Computed values

TaNbPd(100) surface (space group P4/nmm), t_film = 4.9 Å / r2SCAN+SOC / work function: 3.9 eV
LaPdIn₄(110) surface (space group Cmcm), t_film = 13.2 Å / HISS / work function: 3.7 eV
CaAuCuGe₂(100) surface (space group I4̄m2), t_film = 6.3 Å / HSE03 / work function: 4.1 eV
TaIrZn₂(100) surface (space group I4̄m2), t_film = 10.4 Å / vdW-DF-C09 / work function: 4.2 eV
Sc₂IrCoGa₄(010) surface (space group Amm2), t_film = 8.1 Å / HISS / work function: 4.5 eV
Sr₂MnTeO₆(100) surface (space group I4/m), t_film = 8.4 Å / HSE06 (remark: not the ground state; doubtful: the run may have ended in a false, metastable or unconverged electronic or spin state) / work function: 5.7 eV
Mo₃Cr₄(110) surface (space group I4/mmm), t_film = 10.5 Å / GGA-PBEsol / work function: 4.7 eV
Cu₂Al(001) surface (space group I4₁/amd), t_film = 5.6 Å / HISS / work function: 4.4 eV
La₂IrPd(010) surface (space group P2₁/m), t_film = 6.5 Å / GGA-PBEsol / work function: 3.2 eV
CaLaPd2As2 (space group P-3m1), (11-20) surface, 8.6 Å film / GGA-PBEsol / work function: 4.2 eV
iridium oxide (IrO₂) (space group P4₂/mnm), (101) face, t_film = 5.2 Å / EV93 / work function: 4.7 eV
Ir₈Cu(100) surface (space group I4/mmm), t_film = 8.1 Å / HSE06 / work function: 4.6 eV
PbZnO₂ (space group P4mm), isolated sheet, 2-layer stack / rev-vdW-DF2 (remark: doubtful) / work function: 4.3 eV
Ru₅Co₃(112̄0) surface (space group P3m1), t_film = 5.3 Å / GGA-PBEsol / work function: 4.6 eV
Mn₂Ga₂Si, (0001) thin film, ca. 10 Å thick, in the ordered crystal's own setting / HSE06 (remark: doubtful) / work function: 4.6 eV
HfNi₃Zn₂(101̄0) surface (space group P3̄m1), t_film = 7.2 Å / r²SCAN / work function: 4.0 eV